Simulation summary

MgAuF4 (space group No. 14) | SevenNet-l3i5 (machine-learned potential) (remark: without LO-TO splitting) | highest phonon wavenumber at q = 0 (without LO–TO splitting): 507 cm-1
TiTa5Pt2 (space group No. 115) | EAM (force field) (remark: without LO-TO splitting) | highest phonon wavenumber at q = 0 (without LO–TO splitting): 329 cm-1
YAlO3 (space group No. 167), -1.2% biaxial strain in the (0001) plane | GGA-PBEsol (remark: without LO-TO splitting) | highest phonon wavenumber at q = 0 (without LO–TO splitting): 788 cm-1
Al2CO (space group No. 115) | r2SCAN meta-GGA (remark: without LO-TO splitting) | highest phonon wavenumber at q = 0 (without LO–TO splitting): 817 cm-1